Simulation summary

formula, system, functional, remark, result
reaction 5 Ti(C6H6)2(g) + 6 Si2Cl6(g) → Ti5Si3(s) + 10 C6H6(g) + 9 SiCl4(g), -, ωB97M(2) with measured sublimation enthalpies and rev-vdW-DF2's formation energy of the solid, the same calculation in ωB97M-V missed its lab check, 298 K reaction enthalpy -7.67 eV
InF3(01-12), "ligand transfer F* + HCl → Cl* + HF, which hands Cl to a top In atom (originally bonded to 6 F), 1.17 nm² cell", rev-vdW-DF2//r²SCAN+rVV10, not checked against measurements, "lowest bound-state energy found, referenced to the separated reactants -1.38 eV; E(separated products) − E(most strongly bound state found) 1.03 eV"